Computed values

* clean ruthenium (10-10) surface, ordered monolayer of the phosphonic acid C12H27O3P (R-PO(OH)2 → RPO3H* + ½ H2, R = dodecyl), 4.36 molecules per nm², 1 per cell: rev-vdW-DF2 (remark: this kind of calculation missed its lab check) monolayer thickness (from the uncoated surface's top atom to the molecules', not counting H) 15.2 Å
* clean β-Ga2O3(010) slab, ordered monolayer of the phosphonic acid C18H39O3P (R-PO(OH)2 → RPO3H* + H*, R = octadecyl, H* on a surface anion), 2.91 molecules per nm², 2 per cell: rev-vdW-DF2 (remark: this kind of calculation missed its lab check; protons moved, so the layer isn't quite the equation's product; includes a rearrangement of the surface) monolayer thickness (from the uncoated surface's top atom to the molecules', not counting H) 14.4 Å
* bare Al(111), ordered monolayer of the sulfonic acid C8H18O3S (R-SO3H → RSO3* + ½ H2, R = octyl), 4.15 molecules per nm², 2 per cell: rev-vdW-DF2 (remark: this kind of calculation missed its lab check) monolayer thickness (from the uncoated surface's top atom to the molecules', not counting H) 11.2 Å